First-principles data

Formula; Case; Functional; Remark; Instantaneous slab kinetic energy (t = 1 fs) [eV]; Instantaneous slab kinetic energy (t = 6 fs) [eV]; Instantaneous slab kinetic energy (t = 11 fs) [eV]; Instantaneous slab kinetic energy (t = 16.5 fs) [eV]; Instantaneous slab kinetic energy (t = 17.8 fs) [eV]; Instantaneous slab kinetic energy (t = 25.4 fs) [eV]
a-SiO2 surface model carrying 1.4 free OH per square nanometre; one impact of a neutral 35 eV Ar atom, incident along the normal, on a line that passes 0.34 Å from O 0.6 Å below the top and 1.46 Å from Si 1.2 Å below the top, slab at 0 K, depths below the host's highest atom, negative above it; r2SCAN molecular dynamics; "the total energy wasn't well conserved; one trajectory, not a mean; a learned potential made the glass"; 0.00; 0.00; 0.07; 2.81; 4.95; 18.21